1. GaSe, neutral Ga vacancy (VGa) in a sheet, 32-atom supercell: DFT (LDA) calculated widest gap near the Fermi level 1.194 eV, calculated gap between filled and empty levels 0.000 eV
2. GaAl5N6 (Cm), C dopant on a N site (CN) (site 1 of 6), 5.56% C doping: HSE06@PBE calculated widest gap near the Fermi level 3.030 eV, calculated gap between filled and empty levels 0.922 eV, net spin moment of the cell 1 μB, largest spin moment on one atom 0.178 μB